{"compound": "VSn₃SSe₇", "space_group": "Cm, monoclinic", "system": "freestanding sheet, 2L", "method": "r2SCAN+D3(BJ)", "magnetic moment per atom [μ_B/atom]": 0.07}
{"compound": "RuGaF₆", "space_group": "R3̄, rhombohedral", "system": "neutral Ga_Ru, 32-atom simulation cell", "method": "B3LYP", "remark": "doubtful", "theoretical largest gap near E_F [eV]": 2.869}
{"compound": "rhombohedral BiFeO3", "space_group": "R3c", "system": "P substituting for Bi, 1 in 8", "method": "DFT-HSE06", "theoretical largest gap near E_F [eV]": 3.032, "theoretical energy of the lowest unoccupied state relative to the highest occupied state [eV]": 3.032, "net spin magnetic moment per cell [μ_B]": 0.000, "maximum local spin moment [μ_B]": 4.084}
{"compound": "CsAcS₂", "space_group": "R3̄m, rhombohedral", "method": "DFT-HSE06", "formation energy per atom [eV per atom]": -2.07}